An O atom (bonded to C; accepting 3 H bonds from O) of intact adsorbed hexafluoroacetylacetone (enol) on hydroxylated hexagonal La2O3(0001) surface at a coverage of 10.0 OH nm⁻² (coverage = 0.83/nm2) was studied in r2SCAN ΔSCF on r2SCAN+rVV10 geometries (remark: its lab check passed, but had no case like this; one of several forms of this termination; the surface is metastable, as it has a lower form; the substrate's O line converged slowly; a bond of the surface opens; a little less sure, as it converged slowly), where its O 1s BE shift from the substrate signal equals 2.60 eV and its O 1s XPS shift due to final-state effects, measured from the substrate's own peak equals 1.30 eV.
Within LAK ΔSCF on r2SCAN geometries, an O atom (neighbours Ga at 1.81 Å (which has 4 O), Zn at 1.91 Å (4 O), Zn at 1.96 Å (4 O); 2.28 Å from the defect) at an O vacancy (charge +2; the missing O was bonded to 2 Ga and 1 Zn; nearest metals Ga at 2.0 Å, Ga at 2.1 Å, Zn at 2.1 Å, Ga at 2.2 Å and Ga at 3.2 Å) in amorphous Ga-Zn oxide (Ga:Zn = 1:1) (remark: not checked against measurements; a learned potential made the glass; includes a lasting rearrangement of the glass; without the cell's charged background, about 0.2 eV higher per unit of positive charge) is found to have an O 1s core-level binding energy shift relative to the O average in the defect-free film of -0.34 eV.
An O atom (bonded to 1 H at 0.96 Å and 2 Hf at 2.13 Å; bonded to the added H; 1.6 Å into the amorphous HfO2 from the interface) at an O vacancy with added H (charge +3; 0.9 Å into the amorphous HfO2 from the interface) in a stack of amorphous HfO2/monolayer WSe2 stack was studied in r2SCAN ΔSCF on HSE06+D3(BJ) geometries (remark: atoms' shifts narrowly missed their lab check; one small model of the interface; includes a wider rearrangement of the stack; an unsure alignment; atoms move off their sites; the passivant doesn't stay bonded at the defect), where its O 1s chemical shift relative to the same atom in the absence of the defect equals 2.85 eV.
Within r2SCAN ΔSCF, an O atom (of a hydroxyl; neighbours Zn at 2.05 Å (which has 3 O), Zn at 2.08 Å (5 O), Zn at 2.16 Å (5 O); H at 0.968 Å; 0.97 Å from the defect) at interstitial H (charge -1; as a hydroxyl; nearest metals Zn at 2.2 Å, Zn at 2.4 Å, Zn at 2.4 Å, Zn at 2.4 Å and Zn at 2.7 Å) in amorphous ternary oxide containing gallium and zinc in a mole ratio of 1 to 2 (remark: a learned potential made the glass; metals trap two of the electrons, and in HSE06 such forms are almost never as stable as charge +1; includes a lasting rearrangement of the glass; without the cell's charged background, about 0.2 eV higher per unit of positive charge) is found to have an O 1s core-level binding energy shift relative to the O average in the defect-free film of 1.07 eV.
The O atom (of those within 4 Å) whose 1s level changes most at an O vacancy holding one H (charge +1) in amorphous In-Zn oxide (In:Zn = 1:3) was studied in HSE06 ΔSCF on r2SCAN geometries (remark: not checked against measurements; a learned potential made the glass; without the cell's charged background, about 0.2 eV higher per unit of positive charge; some sites aren't minima in HSE06; some sites include a lasting rearrangement of the glass), where its mean shift in O 1s core-electron binding energy (ΔCEBE) across 21 sites, measured from the oxygen average in the defect-free film equals 0.22 eV, its O 1s core-level binding energy shift relative to the O average in the defect-free film (minimum over 21 sites) equals -0.50 eV, its highest O 1s core-level shift among 21 sites, relative to the mean O 1s binding energy of the defect-free film equals 0.60 eV, its ΔEB(O 1s) averaged over the 4 sites with a first coordination shell of 2 In and 2 Zn, measured from the mean O value in the film without defects equals 0.21 eV, its ΔEB(O 1s) averaged over the 10 sites with a first coordination shell of 1 In and 3 Zn, measured from the mean O value in the film without defects equals 0.24 eV and its O 1s core-level shift (CLS) averaged over the 4 sites with 4 Zn as bonded neighbours and referenced to the mean O binding energy in the defect-free film equals 0.30 eV.
An O atom (neighbours Ga at 1.82 Å (which has 4 O), Ga at 1.94 Å (5 O), Ga at 1.96 Å (5 O); 2.17 Å from the defect) at an O vacancy (charge +2; the missing O was bonded to 2 In and 1 Ga; nearest metals Ga at 2.1 Å, In at 2.2 Å, In at 2.4 Å, Ga at 2.9 Å and Ga at 3.4 Å) in amorphous ternary oxide containing indium and gallium in a mole ratio of 1 to 2 was studied in HSE06 ΔSCF on r2SCAN geometries (remark: not checked against measurements; a learned potential made the glass; without the cell's charged background, about 0.2 eV higher per unit of positive charge), where its O 1s core-level binding energy shift relative to the O average in the defect-free film equals 0.28 eV.
Within LAK ΔSCF on r2SCAN geometries, an O atom (of a hydroxyl; neighbours Ga at 1.87 Å (which has 4 O), Zn at 2.02 Å (4 O); H at 0.970 Å; 0.97 Å from the defect) at interstitial H (charge +1; as a hydroxyl; nearest metals Ga at 2.5 Å, Zn at 2.5 Å, Zn at 2.6 Å, In at 2.8 Å and Ga at 3.0 Å) in amorphous indium gallium zinc oxide with an atomic ratio of In:Ga:Zn = 1:2:1 (remark: a learned potential made the glass; without the cell's charged background, about 0.2 eV higher per unit of positive charge) is found to have an O 1s core-level binding energy shift relative to the O average in the defect-free film of 1.70 eV.
An O atom (bonded to 2 Si of the surface) of reacted N2O (split into N2 (with no bond to the surface) and O (on Si)) on (OH + H)/Si0.5Ge0.5(100) (Si–OH and Ge–H on each dimer, alternate sides of the row) (coverage = 0.82/nm2) was studied in PBEsol ΔSCF on r2SCAN+rVV10 geometries (remark: not checked against measurements; one random arrangement of the alloy; other products may be lower), where its ΔBE(O 1s) vs. O bonded to N in N2O(g) equals -6.15 eV.
An O atom (neighbours Ga at 1.83 Å (which has 4 O), Ga at 1.88 Å (5 O), Ga at 2.03 Å (5 O)) in amorphous Ga2O3 (a-Ga2O3) (defect-free quenched configuration #5) was studied in r2SCAN ΔSCF (remark: not checked against measurements; a learned potential made the glass), where its O 1s core-level binding energy shift relative to the O average in the defect-free film equals -0.22 eV.
Within PBEsol ΔSCF on r2SCAN+rVV10 geometries, an O atom (bonded to H and P; donating an H bond to O; one of 2 alike) of intact adsorbed BuPO3H2 on hydroxyl-covered monoclinic ZrO2(-111) with a bridging OH density of 4.5 × 10¹⁴ cm⁻² (coverage = 0.75/nm2) (remark: not checked against measurements; at best metastable, as a reacted form is lower) is found to have a core-level O 1s binding-energy shift (relative to O bonded to H and P in gaseous BuPO3H2) of -2.17 eV.
An O atom (neighbours Ga at 1.89 Å (which has 4 O), In at 2.25 Å (6 O), In at 2.26 Å (6 O), In at 2.36 Å (6 O)) in amorphous ternary oxide containing indium and gallium in a mole ratio of 2 to 1 (defect-free quenched configuration #8) was studied in HSE06 ΔSCF on r2SCAN geometries (remark: not checked against measurements; a learned potential made the glass), where its O 1s core-level binding energy shift relative to the O average in the defect-free film equals 0.01 eV.
An O atom (bonded to 2 Al at 1.71 to 1.77 Å with an angle of 111°; 4.7 Å from the defect's centre; 3.1 Å into the amorphous Al2O3 from the interface at the Si face (0001) of 4H-SiC) at interstitial H (charge -1; 2.9 Å into the amorphous Al2O3 from the interface at the Si face (0001) of 4H-SiC) in a stack of Al2O3 on (0001) 4H-SiC was studied in r2SCAN ΔSCF on HSE06 geometries (remark: atoms' shifts narrowly missed their lab check; one small model of the interface; includes a wider rearrangement of the stack), where its O 1s chemical shift relative to the same atom in the absence of the defect equals -0.72 eV.
Within PBEsol ΔSCF on HSE06 geometries, an O atom (bonded to 1 P at 1.59 Å and 1 Si at 1.60 Å with an angle of 159°; bonded to the added P; 3.9 Å into the amorphous SiO2 from the interface) at a Si dangling bond (backed by three O) with P in place of the Si (charge 0; 4.3 Å into the amorphous SiO2 from the interface) in a stack of SiO2 on Si0.75Ge0.25(110) strained to Si (remark: atoms' shifts narrowly missed their lab check; one small model of the interface) is found to have a ΔBE(O 1s) vs. the interior mean of defect-free amorphous SiO2 of -0.21 eV, an O 1s ΔBE (initial-state part, ref. mean BE inside a-SiO2 without the defect) of 0.06 eV and a final-state term in ΔEB(O 1s), taking the interior mean of the defect-free amorphous SiO2 as zero of -0.27 eV.
Within PBEsol ΔSCF on HSE06 geometries, an O atom (bonded to 1 Ga at 1.85 Å, 2 Zn at 1.91 to 2.08 Å and 1 In at 2.40 Å; 2.4 Å from the defect's centre; 3.5 Å into the amorphous InGaZn4O7 from the interface) at an O vacancy (charge +2; 2.7 Å into the amorphous InGaZn4O7 from the interface) in a stack of a-HfO2 on a-InGaZn4O7 (remark: atoms' shifts narrowly missed their lab check; one small model of the interface; includes a wider rearrangement of the stack) is found to have a ΔBE(O 1s) vs. the interior mean of defect-free amorphous InGaZn4O7 of 0.64 eV, an O 1s ΔBE (initial-state part, ref. mean BE inside a-InGaZn4O7 without the defect) of 0.52 eV and a final-state term in ΔEB(O 1s), taking the interior mean of the defect-free amorphous InGaZn4O7 as zero of 0.12 eV.
An O atom (neighbours Ga at 1.83 Å (which has 4 O), Zn at 2.11 Å (5 O), In at 2.24 Å (6 O), In at 2.33 Å (6 O)) in amorphous InGaZnO4 cooled from the melt at 3 K/ps (defect-free quenched configuration #6) was studied in r2SCAN ΔSCF (remark: not checked against measurements; a learned potential made the glass), where its O 1s core-level binding energy shift relative to the O average in the defect-free film equals -0.06 eV.
Within PBEsol ΔSCF on HSE06 geometries, an O atom (bonded to 1 Si at 1.66 Å, 1 Ga at 1.89 Å and 1 Zn at 1.99 Å; bonded to the added Si; 4.6 Å into the amorphous InGaZnO4 from the interface) at Si on Ga's site with added H (charge +2; 2.6 Å into the amorphous InGaZnO4 from the interface) in a stack of amorphous HfO2 on amorphous InGaZnO4 (remark: atoms' shifts narrowly missed their lab check; one small model of the interface; includes a wider rearrangement of the stack) is found to have a ΔBE(O 1s) vs. the interior mean of defect-free amorphous InGaZnO4 of 1.55 eV, an O 1s ΔBE (initial-state part, ref. mean BE inside a-InGaZnO4 without the defect) of 0.89 eV and a final-state term in ΔEB(O 1s), taking the interior mean of the defect-free amorphous InGaZnO4 as zero of 0.66 eV.
Within PBEsol ΔSCF on HSE06 geometries, an O atom (bonded to 1 H at 0.99 Å, 2 Zn at 2.00 to 2.09 Å and 1 In at 2.21 Å; bonded to the added H; 3.4 Å into the amorphous InGaZnO4 from the interface) at interstitial H (charge +1; 2.5 Å into the amorphous InGaZnO4 from the interface) in a stack of a-SiO2 on a-InGaZnO4 (remark: atoms' shifts narrowly missed their lab check; one small model of the interface) is found to have a ΔBE(O 1s) vs. the interior mean of defect-free amorphous InGaZnO4 of 1.47 eV, an O 1s ΔBE (initial-state part, ref. mean BE inside a-InGaZnO4 without the defect) of 0.87 eV and a final-state term in ΔEB(O 1s), taking the interior mean of the defect-free amorphous InGaZnO4 as zero of 0.60 eV.
Within HSE06 ΔSCF, an O atom (bonded to 2 Ga at 1.89 to 1.99 Å, 1 Al at 1.93 Å and 1 Zn at 2.16 Å; 3.0 Å from the defect's centre; 0.9 Å into the amorphous InGaZn4O7 from the interface) at an O vacancy with added F (charge +1; 0.3 Å into the amorphous Al2O3 from the interface) in a stack of a-Al2O3 on a-InGaZn4O7 (remark: atoms' shifts narrowly missed their lab check; one small model of the interface) is found to have a ΔBE(O 1s) vs. the interior mean of defect-free amorphous InGaZn4O7 of 1.93 eV.
An O atom (bonded to 1 Mo at 1.93 Å and 1 Hf at 1.98 Å with an angle of 111°; 2.4 Å from the defect's centre; 2.0 Å into the monoclinic HfO2(010) from the electrode's outer plane) at interstitial H (4.1 Å into the monoclinic HfO2(010) from the electrode's outer plane) in a stack of m-HfO2(010) between two Mo(110) contacts (5.6 extra O/nm²) was studied in PBEsol ΔSCF on r2SCAN geometries (remark: atoms' shifts narrowly missed their lab check; one small model of the interface; includes a wider rearrangement of the stack; atoms move off their sites), where its O 1s chemical shift relative to the same atom in the absence of the defect equals -1.10 eV, its O 1s core-level shift in the initial-state approximation, with respect to the same atom in the absence of the defect equals -0.35 eV and its contribution of final-state screening to the oxygen 1s XPS shift compared with the same atom without the defect equals -0.75 eV.
Within HSE06 ΔSCF, an O atom (bonded to 3 Al at 1.80 to 2.06 Å; 5.1 Å from the defect's centre; 3.2 Å into the amorphous Al2O3 from the interface) at an O vacancy (charge 0; 1.2 Å into the amorphous Al2O3 from the interface) in a stack of a-Al2O3 on a-InGa3Zn2O8 (remark: atoms' shifts narrowly missed their lab check; one small model of the interface; includes a wider rearrangement of the stack; atoms move off their sites) is found to have an O 1s chemical shift relative to the same atom in the absence of the defect of 0.49 eV.
An O atom (bonded to 2 Si at 1.62 to 1.68 Å with an angle of 140°; 2.7 Å from the defect's centre; 0.3 Å into the Si from the interface) at a Si vacancy (charge -2; 2.9 Å into the Si from the interface) in a stack of SiO2/Si(110) stack was studied in r2SCAN ΔSCF on HSE06 geometries (remark: atoms' shifts narrowly missed their lab check; one small model of the interface; includes this model's interface dipole), where its ΔBE(O 1s) vs. the interior mean of defect-free amorphous SiO2 equals -1.75 eV.
Within LAK ΔSCF on r2SCAN geometries, the O atom (of those within 4 Å) whose 1s level changes most at an O vacancy (charge +2) in amorphous ternary oxide containing gallium and zinc in a mole ratio of 5 to 1 (remark: not checked against measurements; a learned potential made the glass; without the cell's charged background, about 0.2 eV higher per unit of positive charge; some sites include a lasting rearrangement of the glass) is found to have a mean shift in O 1s core-electron binding energy (ΔCEBE) across 35 sites, measured from the oxygen average in the defect-free film of 0.51 eV, an O 1s core-level binding energy shift relative to the O average in the defect-free film (minimum over 35 sites) of -0.57 eV, a highest O 1s core-level shift among 35 sites, relative to the mean O 1s binding energy of the defect-free film of 1.68 eV, a ΔEB(O 1s) averaged over the 6 sites with a first coordination shell of 2 Ga and 1 Zn, measured from the mean O value in the film without defects of 0.07 eV, an O 1s core-level shift (CLS) averaged over the 20 sites with 3 Ga as bonded neighbours and referenced to the mean O binding energy in the defect-free film of 0.75 eV and a ΔEB(O 1s) averaged over the 5 sites with a first coordination shell of 3 Ga and 1 Zn, measured from the mean O value in the film without defects of 0.31 eV.
Within HSE06 ΔSCF, an O atom (bonded to 2 Si at 1.56 to 1.70 Å with an angle of 166°; 2.4 Å from the defect's centre; 3.8 Å into the amorphous SiO2 from the interface) at an O vacancy (charge +2; 2.6 Å into the amorphous SiO2 from the interface) in a stack of SiO2 on (1-100) 4H-SiC (remark: atoms' shifts narrowly missed their lab check; one small model of the interface) is found to have a ΔBE(O 1s) vs. the interior mean of defect-free amorphous SiO2 of 2.35 eV.
An O atom (neighbours In at 2.06 Å (which has 5 O), In at 2.09 Å (5 O), In at 2.13 Å (5 O)) in amorphous ternary oxide containing indium and zinc in a mole ratio of 2 to 1 (defect-free quenched configuration #8) was studied in HSE06 ΔSCF on r2SCAN geometries (remark: not checked against measurements; a learned potential made the glass), where its O 1s core-level binding energy shift relative to the O average in the defect-free film equals -0.14 eV.